DFT results

With ωB97X-D3(BJ), we obtain for the reactant complex of the gas-phase insertion BBr3 + GeH2 → BBr2GeH2Br (singlet) a scissile B–Br bond distance of 2.09 Å, a MBO(B–Br) for the bond broken during the reaction of 0.86, a r_B–Ge (bond formed during the reaction) of 2.59 Å, a MBO of the B–Ge bond that forms in the reaction of 0.19, a r_Ge–Br (bond formed during the reaction) of 2.50 Å and a MBO of the Ge–Br bond that forms in the reaction of 0.61.

With optB88-vdW on rev-vdW-DF2 geometries, we obtain for an ordered monolayer of the thiol C6H6S (R-SH → RS* + H*, R = phenyl, H* on a surface anion) on bare (10$\bar{1}$0)-oriented GaN surface (3.04 molecules per nm², 1 per cell) (remark: not checked against measurements) a grafting energy per molecule from the vapour onto the ungrafted surface (favourable when negative) of -3.20 eV.